Calculations on tetragonal ordered Ba0.5Ca0.5SnO3 (P4/mmm) with PBEsol yield a theoretical band-gap energy of 1.17 eV.